B2 EuCd, 151Eu Mössbauer spectrum | r²SCAN | chemical isomer shift of europium with respect to EuF3: -7.4 mm/s | eQV_zz(Eu): -1.59 mm/s | V_zz(Eu): -1.26 ×10²¹ V/m² | Eu-site field-gradient asymmetry parameter: 0.00
La4CuGa (P21/m) | r²SCAN | size of the Ga NMR quadrupolar coupling C_Q: 8.86 MHz | position of the highest-frequency peak in the gallium NQR spectrum: 4.80 MHz